Calculated properties

C54 TiSi2 (131) twin boundary with Mo substituting for Ti, solute density 2.74 per nm², axis labels chosen so that a < b < c by PBEsol + Landauer transport (remark: the same calculation in r2SCAN missed its lab check on pure metals' clean boundaries; the solute hardly binds there; the solute's site lies off the boundary plane; may not be converged) -> specific resistance added to the clean boundary's 0.7 fΩ m², specific resistance 2.62 fΩ m², mean electron reflection probability 62.0 %, Landauer conductance per area 0.2368 ×10¹⁵ S/m²
Ni-site Cu in the Σ5 (210)/[001] symmetric tilt GB of NiAl with the CsCl structure, 2.73 at/nm² of solute by r2SCAN + Landauer transport (remark: this method missed its lab check on pure metals' clean boundaries; may not be converged) -> specific resistance added to the clean boundary's 0.047 fΩ m², specific resistance 0.864 fΩ m², mean electron reflection probability 46.8 %, Landauer conductance per area 0.5417 ×10¹⁵ S/m²
Ru substituting for Si at the (011) twin boundary in MnP-type NiSi, 3.01 solute atoms per nm² by LAK + Landauer transport (remark: the same calculation in r2SCAN missed its lab check on pure metals' clean boundaries; the solute changed the boundary's structure; may not be converged) -> specific resistance added to the clean boundary's 0.86 fΩ m², specific resistance 2.74 fΩ m², mean electron reflection probability 60.6 %, Landauer conductance per area 0.2207 ×10¹⁵ S/m²
Cu substituting for Al at the Σ5 (210)[001] symmetric tilt grain boundary in CsCl-type RuAl, 2.51 solute atoms per nm² by PBEsol + Landauer transport (remark: the same calculation in r2SCAN missed its lab check on pure metals' clean boundaries; may not be converged) -> specific resistance added to the clean boundary's -0.1 fΩ m², specific resistance 1.60 fΩ m², mean electron reflection probability 68.2 %, Landauer conductance per area 0.4264 ×10¹⁵ S/m²
Co at the Σ7 (321)[-111] symmetric tilt grain boundary in fcc Cu, substituting for Cu, 1.05 solute atoms per nm² by r2SCAN + Landauer transport (remark: this method missed its lab check on pure metals' clean boundaries; the solute hardly binds there; the solute's site lies off the boundary plane; the functionals differ widely on the added resistance; what a magnetic solute adds depends strongly on the functional; may not be converged) -> specific resistance added to the clean boundary's 0.029 fΩ m², specific resistance 0.185 fΩ m², mean electron reflection probability 17.5 %, Landauer conductance per area 0.9442 ×10¹⁵ S/m²
H at the Σ3 symmetric tilt GB (coherent twin, plane (112), axis [1-10]) in bcc W, solute in interstitial positions, 2.71 per nm² of boundary area by PBEsol + Landauer transport (remark: the same calculation in r2SCAN missed its lab check on pure metals' clean boundaries; may not be converged) -> specific resistance added to the clean boundary's -0.008 fΩ m², specific resistance 0.956 fΩ m², mean electron reflection probability 46.8 %, Landauer conductance per area 0.4897 ×10¹⁵ S/m²
Ta at the Σ9 (114)[1-10] symmetric tilt grain boundary in fcc Ir, substituting for Ir, 3.19 solute atoms per nm² by r2SCAN + Landauer transport (remark: this method missed its lab check on pure metals' clean boundaries; a lower structure may exist; may not be converged) -> specific resistance added to the clean boundary's 0.164 fΩ m², specific resistance 0.714 fΩ m², mean electron reflection probability 59.4 %, Landauer conductance per area 0.8321 ×10¹⁵ S/m²
fcc Rh Σ3(111)[1-10] symmetric tilt GB (coherent twin) with Co solute, substitutional (Rh replaced), solute loading 5.33 atoms per nm² by r2SCAN + Landauer transport (remark: this method missed its lab check on pure metals' clean boundaries; what a magnetic solute adds depends strongly on the functional; may not be converged) -> specific resistance added to the clean boundary's 0.238 fΩ m², specific resistance 0.312 fΩ m², mean electron reflection probability 40.9 %, Landauer conductance per area 1.309 ×10¹⁵ S/m²
Mo_Sc substitution at the Σ5 (310)[001] STGB in Cu3Au-type Al3Sc, 0.95 at/nm² of solute by r2SCAN + Landauer transport (remark: this method missed its lab check on pure metals' clean boundaries; may not be converged) -> specific resistance added to the clean boundary's 0.12 fΩ m², specific resistance 1.91 fΩ m², mean electron reflection probability 52.5 %, Landauer conductance per area 0.2748 ×10¹⁵ S/m²
silver at a Σ19 [1-10](116) symmetrical tilt grain boundary in body-centered cubic molybdenum, substitutional (Mo replaced), solute loading 3.27 atoms per nm² by r2SCAN + Landauer transport (remark: this method missed its lab check on pure metals' clean boundaries; may not be converged) -> specific resistance added to the clean boundary's 0.084 fΩ m², specific resistance 0.935 fΩ m², mean electron reflection probability 53.7 %, Landauer conductance per area 0.5740 ×10¹⁵ S/m²
Mg solute at the (11-24)[1-100] STGB in hcp Ru, substitutional (Ru replaced), solute loading 1.55 atoms per nm² by r2SCAN + Landauer transport (remark: this method missed its lab check on pure metals' clean boundaries; may not be converged) -> specific resistance added to the clean boundary's -0.060 fΩ m², specific resistance 0.683 fΩ m², mean electron reflection probability 54.6 %, Landauer conductance per area 0.8001 ×10¹⁵ S/m²